DFT results

compound; case; method; remark; core-level Zr 3d binding-energy shift (relative to the perfect crystal) [eV]
monoclinic zirconium dioxide; interstitial N atom (N_i), charge +1, atom: Zr with 7 O at 2.07 to 2.33 Å and 1 N at 2.47 Å, 2.5 Å from the defect; PBEsol ΔSCF on r2SCAN geometries; such values missed their lab check, which had only other elements; 0.08